{"formula": "Sr₄Ga₃Ge", "sg": "No. 25", "xc": "r2SCAN", "unit-cell parameter a [Å]": 4.354, "lattice constant b [Å]": 4.755, "c [Å]": 11.82}
{"formula": "Cs₄RbCuSb₂", "sg": "No. 166", "xc": "r2SCAN", "heat of formation [eV atom⁻¹]": -0.47}
{"formula": "Ti₃Cu₄Si₂", "sg": "No. 189", "case": "neutral Ti on the Cu site (TiCu) (12-fold site), 27-atom supercell", "xc": "vdW-DF-cx", "N(E) within ~0.4 eV of E_F [states/eV per atom]": 0.620}
{"formula": "ZnPbSe2", "sg": "P4/mmm", "xc": "LDA", "Debye temperature from elastic constants [K]": 222.2, "ΔE_mix vs. Fm3̄m PbSe and Fm3̄m ZnSe [meV per atom]": 152.0}
{"formula": "Ba2InReO6", "sg": "Fm-3m", "case": "Pb substituting for In, 1 in 4", "xc": "PBEsol", "substitutional energy [eV]": 1.69}
{"formula": "Cd₂SnSeS₃", "sg": "No. 1", "xc": "r2SCAN", "hole effective mass m_h* harmonically averaged over directions [mₑ]": 0.432, "ΔE_mix vs. I4̄ Cd₂SnSe₄ and I4̄ Cd₂SnS₄ [meV per atom]": 1.645}
{"formula": "V₃Cr₄", "sg": "No. 148", "case": "Ta substitutional on vanadium (Ta_V), 1 out of 12", "xc": "r2SCAN+SOC", "remark": "doubtful: it includes the strain energy of another functional's geometry", "substitutional energy [eV]": 0.47}
{"formula": "In₃GaAl₄As₈", "sg": "No. 6", "case": "neutral In on the Al site (InAl) (site 2 of 4), 32-atom host supercell, chemical potentials taken from the elemental phases", "xc": "optB88-vdW", "remark": "doubtful: it includes the strain energy of another functional's geometry", "formation energy [eV]": 0.99}